Calculated properties

compound & space group & system & theory & remark & result \\
\hline
4H-carborundum & - & C interstitial paired with the H interstitial (C$_{i}$–H$_{i}$), ground-state configuration in each charge state & DD-r2SCAN & not checked against measurements & lowest eigenvalue of the elastic dipole tensor in charge state 0 (positive for lattice expansion) 13.1 eV; second-largest principal component of the elastic dipole tensor for charge state 0 (positive if the defect expands the lattice) 14.8 eV; elastic dipole tensor, max. principal value (q = 0, > 0 for expansion) 36.1 eV \\
molybdenum & - & substitutional Si impurity paired with a single vacancy (SiMo–VMo), at the energy minimum of the migration path & r²SCAN & a rival form or path lies close; the same calculation in PBEsol missed its lab check & lowest principal elastic dipole moment (positive sign: defect expands the lattice) -15.2 eV; middle principal value of the elastic dipole tensor P$_{ij}$ (positive = expands the crystal) -15.2 eV; highest principal component of the elastic dipole tensor, P$_{max}$ (positive for expansion of the host) -14.9 eV \\
α-quartz germanium(IV) oxide & - & N interstitial (N$_{i}$), at the energy minimum of the migration path & GGA-PBEsol & a rival form or path lies close; not checked against measurements & minimum eigenvalue of the elastic dipole tensor P(q = -1), electron chemical potential at the VBM (positive for a defect that expands the host) -4.8 eV; median eigenvalue of P$_{ij}$ for q = -1 and E$_F$ = E$_v$ (positive = lattice expansion) 3.6 eV; maximum eigenvalue of the elastic dipole tensor P$_{ij}$ for q = -1 and E$_F$ = E$_{VBM}$ (positive = expansive) 4.0 eV \\
β-Si3N4 & P63/m & interstitial Rh, in its lowest form at each charge & DD-r2SCAN & the supercell may bias an open shell's anisotropy; not checked against measurements & minimum eigenvalue of the elastic dipole tensor P(q = +1), electron chemical potential at the VBM (positive for a defect that expands the host) 3.9 eV; median eigenvalue of P$_{ij}$ for q = +1 and E$_F$ = E$_v$ (positive = lattice expansion) 5.8 eV; maximum eigenvalue of the elastic dipole tensor P$_{ij}$ for q = +1 and E$_F$ = E$_{VBM}$ (positive = expansive) 5.8 eV \\
monoclinic gallium sesquioxide & - & substitutional In on the Ga site paired with a vacant Ga site (InGa–VGa), ground-state configuration in each charge state & r²SCAN & the supercell may bias an open shell's anisotropy; not checked against measurements & minimum eigenvalue of the elastic dipole tensor P(q = -1), electron chemical potential at the VBM (positive for a defect that expands the host) 0.0 eV; median eigenvalue of P$_{ij}$ for q = -1 and E$_F$ = E$_v$ (positive = lattice expansion) 6.0 eV; maximum eigenvalue of the elastic dipole tensor P$_{ij}$ for q = -1 and E$_F$ = E$_{VBM}$ (positive = expansive) 12.8 eV \\
indium monophosphide & - & vacant In site paired with the H interstitial (Va$_{In}$–H$_{i}$), ground-state configuration in each charge state & r²SCAN & - & minimum eigenvalue of the elastic dipole tensor P(q = -1), electron chemical potential at the VBM (positive for a defect that expands the host) -6.7 eV; median eigenvalue of P$_{ij}$ for q = -1 and E$_F$ = E$_v$ (positive = lattice expansion) -4.1 eV; maximum eigenvalue of the elastic dipole tensor P$_{ij}$ for q = -1 and E$_F$ = E$_{VBM}$ (positive = expansive) -2.6 eV \\
zinc-blende SiGe & - & substitutional Ta on the Si site (TaSi), atomically ordered alloy, global-minimum geometry for each charge state q & r²SCAN & not checked against measurements & lowest eigenvalue of the elastic dipole tensor in charge state 0 (positive for lattice expansion) 3.9 eV; second-largest principal component of the elastic dipole tensor for charge state 0 (positive if the defect expands the lattice) 5.8 eV; elastic dipole tensor, max. principal value (q = 0, > 0 for expansion) 7.3 eV \\
germanium & - & substitutional O impurity (OGe), ground-state configuration in each charge state & DD-r2SCAN & - & lowest eigenvalue of the elastic dipole tensor in charge state 0 (positive for lattice expansion) -11.2 eV; second-largest principal component of the elastic dipole tensor for charge state 0 (positive if the defect expands the lattice) -10.8 eV; elastic dipole tensor, max. principal value (q = 0, > 0 for expansion) 4.0 eV \\
wurtzite AlN & P63mc & Mg on Al's site next to Si on Al's site, in its lowest form at each charge & HSEsol & not checked against measurements & minimum eigenvalue of the elastic dipole tensor P(q = +1), electron chemical potential at the VBM (positive for a defect that expands the host) 0.3 eV; median eigenvalue of P$_{ij}$ for q = +1 and E$_F$ = E$_v$ (positive = lattice expansion) 1.8 eV; maximum eigenvalue of the elastic dipole tensor P$_{ij}$ for q = +1 and E$_F$ = E$_{VBM}$ (positive = expansive) 4.1 eV \\
elemental ruthenium & - & C interstitial (C$_{i}$), at the energy minimum of the migration path & RPBE & a rival form or path lies close; the same calculation in PBEsol missed its lab check & lowest principal elastic dipole moment (positive sign: defect expands the lattice) 14.2 eV; middle principal value of the elastic dipole tensor P$_{ij}$ (positive = expands the crystal) 14.2 eV; highest principal component of the elastic dipole tensor, P$_{max}$ (positive for expansion of the host) 16.5 eV \\
m-hafnium(IV) oxide & - & substitutional Si on the Hf site paired with the F interstitial (Si$_{Hf}$–F$_{i}$), ground-state configuration in each charge state & r²SCAN & not checked against measurements & minimum eigenvalue of the elastic dipole tensor P(q = -1), electron chemical potential at the VBM (positive for a defect that expands the host) 14.2 eV; median eigenvalue of P$_{ij}$ for q = -1 and E$_F$ = E$_v$ (positive = lattice expansion) 21.0 eV; maximum eigenvalue of the elastic dipole tensor P$_{ij}$ for q = -1 and E$_F$ = E$_{VBM}$ (positive = expansive) 21.9 eV \\
zircon-type hafnium(IV) silicate & - & substitutional P on the Si site paired with the H interstitial (P$_{Si}$–H$_{i}$), ground-state configuration in each charge state & HSE & not checked against measurements & minimum eigenvalue of the elastic dipole tensor P(q = -2), electron chemical potential at the VBM (positive for a defect that expands the host) 3.4 eV; median eigenvalue of P$_{ij}$ for q = -2 and E$_F$ = E$_v$ (positive = lattice expansion) 9.3 eV; maximum eigenvalue of the elastic dipole tensor P$_{ij}$ for q = -2 and E$_F$ = E$_{VBM}$ (positive = expansive) 25.1 eV \\